| Compound | Symmetry | Case | Method | Remark | Classical capture barrier from the configuration-coordinate curves (hole capture at charge +1) [eV] |
|---|---|---|---|---|---|
| HfO2 | Pca21 | N on O's site, on the O site with 3 Hf neighbours at a mean 2.10 Å, net spin 1 μB at charge +2 and 0 μB at charge +1, in a metastable form at charge +1 | DFT (r2SCAN) | from an extrapolated curve; such barriers missed their lab check, and real ones can be far lower | 0.01 |